First-principles data

We ran PET-OMat-S (machine-learned potential) on Cs2RbBi3Te2SSe3 (P1, triclinic) and found that its volume is 36.2 Å³/atom.